First-principles data

Crystal & Space group & Case & Method & Remark & Near-Fermi-level density of states (DOS, window half-width ≈ 0.2 eV) [states/eV per atom] \\
\hline
Sb$_{2}$Se$_{3}$ & R$\bar{3}$m & P = 2 GPa & LDA & doubtful & 0.451 \\
Sb3Se4 & R-3m & -2.4% uniaxial strain along [11-20] & HSE06+D3(BJ) & - & 0.230 \\